DFT results

Q: What does r2SCAN give for Ga2PAs in P-4m2, no. 115 (lattice fixed to that of In2PAs)?
A: The lowest optical phonon at the zone centre (negative if imaginary) is 99.81 cm⁻¹.

Task: estimate the PET-MAD-S 1.6+D3(BJ) (machine-learned potential) result for MgAg2SiSeTe3 in Cm, no. 8.
Answer: lowest optical phonon at the zone centre (negative if imaginary) 36.14 cm⁻¹

Q: What does PET-OMAD-S (machine-learned potential) give for Cu2GeS2Te in Imm2, no. 44?
A: The lowest optical phonon at the zone centre (negative if imaginary) is 63.66 cm⁻¹.

Task: estimate the GFN1-xTB (tight binding) result for Ge in C2/m.
Answer: lowest optical phonon at the zone centre (negative if imaginary) 48.27 cm⁻¹

Q: What does PBEsol give for SnCdAg2Se2Te2 in C2, no. 5?
A: The lowest optical phonon at the zone centre (negative if imaginary) is 28.14 cm⁻¹.

Q: What does MACE-MPA-0 (machine-learned potential) give for Cs4Li2PBi in Amm2, no. 38?
A: The lowest optical phonon at the zone centre (negative if imaginary) is 16.71 cm⁻¹.

Q: What does PET-OMAD-S (machine-learned potential) give for Cu2Sc4AsPSe4 in C222?
A: The lowest optical phonon at the zone centre (negative if imaginary) is 23.55 cm⁻¹.

Q: What does MACE-MPA-0 (machine-learned potential) give for Ti3GeN2 in P6_3/mmc, no. 194?
A: The lowest optical phonon at the zone centre (negative if imaginary) is 80.11 cm⁻¹.